Computed values

* rock-salt SnTe in Fm-3m: r²SCAN+rVV10 net magnetic moment μ 0.00 μB/atom
* orthorhombic YSn₂ in No. 63: PBEsol electron-phonon resistivity at room temperature along the direction of highest conductivity 14.39 μΩ-cm, resistivity anisotropy ρ_max/ρ_min 1.69, Ziman resistivity ρe-ph at T = 77 K 3.66 μΩ-cm, temperature coefficient of the phonon-limited resistivity at room temperature 0.35 % per K, Drude relaxation time at room temperature 10.0 fs, Drude plasma frequency ωp from PBEsol 5.06 eV
* Heusler Ru₂MnSi, double counting: fixed, kelvin: 600: PBEsol+DMFT at 600 K with a fixed double counting share of the density of states projected onto magnetic ions at the poorer gap edge in dynamical mean-field theory (0 if there is no gap or a wide band sets it) 0.0 %
* trigonal NaAgSc₂O₄ in No. 164, temperature: 300: Boltzmann equation in PET-MAD (on a structure that the potential relaxed and DFT didn't) direction-averaged lattice thermal conductivity at room temperature from the phonon BTE with a machine-learning interatomic potential 11.00 W/(m·K), largest principal value of the lattice thermal conductivity tensor at room temperature (machine learning interatomic potential, phonon BTE) 14.50 W/(m·K), phonon thermal conductivity κph in the direction where it is lowest, from the Boltzmann equation with an ML potential at room temperature 3.90 W/(m·K), ratio of maximum to minimum directional lattice thermal conductivity at room temperature from the Boltzmann transport equation with a machine learning interatomic potential 3.70, MLIP-BTE average κ_lat at room temperature with no isotope scattering 11.10 W/(m·K), mean ratio of phonon linewidth to phonon frequency at room temperature from the Boltzmann equation with MLIP force constants 2.8 %
* orthorhombic LiSr₂CuAs₂ in No. 59: r²SCAN+rVV10 theoretical density 4.83 g/cm^3, energy relative to the most stable decomposition products 15 meV/atom, energy of cohesion 3.69 eV/atom
* tetragonal WSI₄ in No. 79: r²SCAN+D4 stabilisation energy of the polar phase relative to the non-polar reference 52.9 meV/atom
* rhombohedral Lu₅SbTe₄ in No. 166: r²SCAN net magnetic moment μ 0.00 μB/atom
* hexagonal YTe (yttrium monotelluride) in No. 194: PBE ΔEf -1.34 eV/atom